crystal	symmetry	system	functional	remark	result
beta-In2S3	-	indium on the sulfur site (InS), site 16h at 0 0.01 0.08	r²SCAN with HSE06 band edges	further charges may be stable	charge-state transition level (3+/2+) referenced to the VBM 1.72 eV; charge-state transition level (3+/2+) under the CBM 0.15 eV; charge-state transition level (2+/+) referenced to the VBM 1.80 eV; charge-state transition level (2+/+) under the CBM 0.07 eV; charge-state transition level (+/0) referenced to the VBM 1.85 eV; charge-state transition level (+/0) under the CBM 0.02 eV
sinoite (Si2N2O)	-	nitrogen vacancy (VN)	r²SCAN	v_N(0) can rearrange into a lower defect; v_N can rearrange into a lower defect	charge-state transition level (+/0) referenced to the VBM 2.32 eV; charge-state transition level (0/−) referenced to the VBM 3.03 eV
cubic BAs	-	boron vacancy (VB)	HSE	at or just beyond a band edge in HSE06	charge-state transition level (+/0) referenced to the VBM -0.03 eV; charge-state transition level (+/0) under the CBM 1.86 eV
La5O2NS4	C2/m	lanthanum vacancy (VLa), site 4i at 0.27 0 0.21	DD-RSH-CAM	-	charge-state transition level (−/3−) referenced to the VBM 0.86 eV; charge-state transition level (−/3−) under the CBM 1.80 eV